Computed values

Ga₁₉P₇Se₁₃ (space group Cm, no. 8); r²SCAN+rVV10; formation energy: -0.60 eV per atom
Ag2CuO4 (space group P-1); r²SCAN+U; formation energy: -0.28 eV per atom
sodium hexafluoromanganate(III) (space group P2₁/c, no. 14); r²SCAN+U; formation energy: -2.95 eV per atom
InSi₂P (space group Pmn2₁, no. 31); r²SCAN+rVV10; formation energy: -0.13 eV per atom
calcium metaborate (space group P2₁, no. 4); r2SCAN; formation energy: -2.89 eV per atom; vs experiment: CaB2O4 (orthorhombic): formation enthalpy -2077 kJ/mol (298 K)
Li₂B (space group Cmcm, no. 63); rev-vdW-DF2; formation energy: -0.07 eV per atom
Ni₂Pd₃ (space group I4/mmm, no. 139); r2SCAN; formation energy: 0.01 eV per atom
Sr₂Rh₃Ir₂B₄ (space group F222, no. 22); r2SCAN; formation energy: -0.67 eV per atom
CrFeAl₄ (space group P4/mmm, no. 123); r2SCAN; formation energy: -0.19 eV per atom
HfNb₂C₂ (space group Immm, no. 71); r2SCAN; formation energy: -0.74 eV per atom
CaTiO3 (space group R-3c); r²SCANh; formation energy: -3.46 eV per atom; vs experiment: CaTiO3 (perovskite, Pnma): formation enthalpy -1661 kJ/mol (298.15 K)
Si₂(CN₂)N₂ (space group P2₁, no. 4); r²SCAN+rVV10; formation energy: -0.81 eV per atom
CsAsOF₂ (space group P2₁2₁2₁, no. 19); r2SCAN; formation energy: -2.23 eV per atom
CdI2-type magnesium iodide; r²SCAN+rVV10; formation energy: -1.22 eV per atom; vs experiment: formation enthalpy -86 kcal/mol (298 K)
Ti₃ON₃ (space group I4̄3m, no. 217); r2SCAN; formation energy: -2.08 eV per atom
LuYGaSbO₇ (space group C2/c, no. 15); r2SCAN; formation energy: -2.82 eV per atom
TlFeS2 (space group C2/m); r2SCAN; formation energy: -0.58 eV per atom
Ca5Hg6O11 (space group Cmcm); r²SCAN0; formation energy: -1.68 eV per atom
ordered Lu₂Hf₀.₅Ti₁.₅O₇ (space group Cc, no. 9); r²SCAN+U; formation energy: -3.69 eV per atom
TiNbO4 (space group P21212); r²SCAN+U; formation energy: -3.07 eV per atom
Li5SbO5 (space group C2/m); r2SCAN; formation energy: -2.04 eV per atom
Al₂GeO₅ (space group Cmcm, no. 63); r2SCAN; formation energy: -2.70 eV per atom
Ti2NbTe6 (space group P-31m); rev-vdW-DF2; formation energy: -0.60 eV per atom
MgNi3O4 (space group Pm-3m); HSEsol; formation energy: -1.85 eV per atom